Computed values

DFT-r2SCAN predicts that ordered Ta₀.₈₇₅Nb₀.₁₂₅ in C2/m has a mean atomic volume of 18.1 Å3/atom. DFT-r2SCAN predicts that MnO in P6₃mc (on the lattice of CdO) has a net magnetic moment μ of 2.50 μB/atom.